HSE run on triclinic C₁₁H₁₂N₂O₂ (P1̄) finished: computed minimum direct band gap = 3.97 eV, computed band gap including spin-orbit coupling = 3.97 eV